Calculated properties

Calculations on hole carriers in trigonal Mo₂Se₃S [No. 156] with r2SCAN + SOC (remark: The undoped crystal's own electrons and holes change the coefficient by 10 μV/K or more up to 10¹⁹ per cm³ at 900 K, and the second set's often at heavier doping and lower temperature too. Those values hang on the gap, and on giving electrons and holes the same relaxation time. r2SCAN usually makes a gap too narrow. HSE06 gives these bands a gap of 1.19 eV) yield a peak relaxation-time-normalized power factor at 300 K of 3.8 ×10¹⁰ W/(m K² s), a peak relaxation-time-normalized power factor at 600 K of 13 ×10¹⁰ W/(m K² s) and a peak relaxation-time-normalized power factor at 900 K of 27 ×10¹⁰ W/(m K² s).
Calculations on hexagonal Ba₃Fe₂TeO₉ [No. 186] (at T = 600 K) with r2SCAN+U yield a 50% thermal conductivity accumulation frequency at 100 nm grain size of 57 cm^-1 and a 90% thermal conductivity accumulation frequency at 100 nm grain size of 232 cm^-1.